| formula | space group | functional | remark | top zone-centre optical mode [cm^-1] |
|---|---|---|---|---|
| BeCd$_{2}$Te$_{2}$Se | Cm | r2SCAN | without LO-TO splitting | 475 |
| Al5PtCo2 | I4/mmm | PET-OMat-S (machine-learned potential) | without LO-TO splitting | 373 |
| Mn$_{4}$Pt$_{2}$LiCu | C222 | SevenNet-l3i5 (machine-learned potential) | without LO-TO splitting | 428 |
| Co$_{3}$AgAu$_{2}$Sb$_{6}$ | R$\bar{3}$ | PET-OMat-S (machine-learned potential) | without LO-TO splitting | 199 |
| Ba$_{2}$CuCd$_{4}$Al$_{3}$ | P$\bar{4}$m2 | MACE-MPA-0 (machine-learned potential) | without LO-TO splitting | 206 |
| BaSbAsO6 | P-31m | MACE-MPA-0 (machine-learned potential) | without LO-TO splitting | 684 |
| Gd3Pb7 | Cmmm | PBEsol | without LO-TO splitting | 119 |
| AuCu3-type YSn$_{3}$ | - | WC | without LO-TO splitting | 151 |